{"formula": "ε-Bi2O3", "xc": "PBEsol", "strong-absorption onset (α = 10 μm⁻¹) [eV]": 3.083, "reflectivity at 589 nm [%]": 21.59, "real refractive index (589 nm)": 2.736, "imaginary refractive index (589 nm)": 0.000, "real refractive index (193 nm)": 2.031, "imaginary refractive index (193 nm)": 1.788, "lab value": "Bi2O3 (α (bismite), P21/c): refractive index = 2.42 (at 589 nm)"}
{"formula": "AgRbSiCl6", "sg": "P312, trigonal", "xc": "HSE06", "strong-absorption onset (α = 10 μm⁻¹) [eV]": 6.335, "reflectivity at 589 nm [%]": 6.269, "real refractive index (589 nm)": 1.668, "imaginary refractive index (589 nm)": 0.000, "real refractive index (193 nm)": 1.991, "imaginary refractive index (193 nm)": 0.173}
{"formula": "AlInAu2SSe3", "sg": "P1, triclinic", "xc": "PBEsol", "strong-absorption onset (α = 10 μm⁻¹) [eV]": 2.235, "reflectivity at 589 nm [%]": 35.08, "real refractive index (589 nm)": 3.888, "imaginary refractive index (589 nm)": 0.254, "real refractive index (193 nm)": 1.590, "imaginary refractive index (193 nm)": 2.003}
{"formula": "MnLiO4", "sg": "Cmcm, orthorhombic", "xc": "r2SCAN", "strong-absorption onset (α = 10 μm⁻¹) [eV]": 2.046, "reflectivity at 589 nm [%]": 28.98, "real refractive index (589 nm)": 3.237, "imaginary refractive index (589 nm)": 0.528, "real refractive index (193 nm)": 2.049, "imaginary refractive index (193 nm)": 1.411}
{"formula": "AlScGa4Y2N8", "sg": "Amm2, orthorhombic", "case": "-1% [001] uniaxial strain", "xc": "DD-r2SCANH", "strong-absorption onset (α = 10 μm⁻¹) [eV]": 4.302, "reflectivity at 589 nm [%]": 17.03, "real refractive index (589 nm)": 2.405, "imaginary refractive index (589 nm)": 0.000, "real refractive index (193 nm)": 2.911, "imaginary refractive index (193 nm)": 1.562}
{"formula": "Hf2Cu4Se5S", "sg": "Pm, monoclinic", "xc": "PBEsol", "strong-absorption onset (α = 10 μm⁻¹) [eV]": 1.596, "reflectivity at 589 nm [%]": 40.78, "real refractive index (589 nm)": 3.961, "imaginary refractive index (589 nm)": 1.464, "real refractive index (193 nm)": 1.972, "imaginary refractive index (193 nm)": 1.754}
{"formula": "GaBi3S3Te3", "sg": "Pm, monoclinic", "case": "+2.4% biaxial strain parallel to (001), zero out-of-plane strain", "xc": "HSE06", "strong-absorption onset (α = 10 μm⁻¹) [eV]": 2.178, "reflectivity at 589 nm [%]": 41.10, "real refractive index (589 nm)": 4.542, "imaginary refractive index (589 nm)": 0.365, "real refractive index (193 nm)": 0.896, "imaginary refractive index (193 nm)": 1.755}
{"formula": "InCu3PbS4", "sg": "Ama2, orthorhombic", "xc": "r2SCAN", "strong-absorption onset (α = 10 μm⁻¹) [eV]": 1.831, "reflectivity at 589 nm [%]": 35.97, "real refractive index (589 nm)": 3.721, "imaginary refractive index (589 nm)": 0.977, "real refractive index (193 nm)": 1.927, "imaginary refractive index (193 nm)": 2.050}
{"formula": "Na2AlH5", "sg": "P4/mmm", "xc": "r2SCAN+rVV10", "strong-absorption onset (α = 10 μm⁻¹) [eV]": 5.372, "reflectivity at 589 nm [%]": 7.724, "real refractive index (589 nm)": 1.770, "imaginary refractive index (589 nm)": 0.000, "real refractive index (193 nm)": 2.533, "imaginary refractive index (193 nm)": 0.781}
{"formula": "GaAl6ScN8", "sg": "P3m1, trigonal", "xc": "r2SCAN", "strong-absorption onset (α = 10 μm⁻¹) [eV]": 4.359, "reflectivity at 589 nm [%]": 14.45, "real refractive index (589 nm)": 2.227, "imaginary refractive index (589 nm)": 0.000, "real refractive index (193 nm)": 2.730, "imaginary refractive index (193 nm)": 0.738}
{"formula": "TaCsF6", "sg": "R-3m, rhombohedral", "case": "using the RbTaF6 cell parameters", "xc": "DD-r2SCANH", "strong-absorption onset (α = 10 μm⁻¹) [eV]": 12.31, "reflectivity at 589 nm [%]": 3.001, "real refractive index (589 nm)": 1.419, "imaginary refractive index (589 nm)": 0.000, "real refractive index (193 nm)": 1.468, "imaginary refractive index (193 nm)": 0.000}
{"formula": "BiSrO3", "sg": "P21/c, monoclinic", "case": "+3% biaxial strain parallel to (010), zero out-of-plane strain", "xc": "M06-HF", "strong-absorption onset (α = 10 μm⁻¹) [eV]": 7.500, "reflectivity at 589 nm [%]": 9.608, "real refractive index (589 nm)": 1.898, "imaginary refractive index (589 nm)": 0.000, "real refractive index (193 nm)": 2.274, "imaginary refractive index (193 nm)": 0.000}